[HSE06-D3(BJ)//r2SCAN+rVV10] fluorinated α-Al2O3(0001), with 10.2 F per nm², ligand transfer F* + HBr → Br* + HF, which hands Br to a top Al atom (originally bonded to 2 O and 2 F), 1.37 nm² cell (remark: not checked against measurements; the starting site has a lower form): adsorption energy of the reactant in the initial state, negative when bound = -0.39 eV, energy change of reaction, separated reactants to products after desorption = 0.02 eV
[r²SCAN] a-InZnO (In:Zn = 1:1), O atom (bonded to 1 In and 3 Zn; 3.26 Å from the defect) at an O vacancy (charge +2; the missing O was bonded to 4 In; nearest metals In at 2.2 Å, In at 2.3 Å, In at 2.4 Å, In at 2.8 Å and Zn at 3.2 Å) (remark: such values missed their lab check; a learned potential made the glass; the sign means little, as η is near 1): ¹⁷O C_Q = -2.10 MHz, EFG asymmetry parameter η = 0.95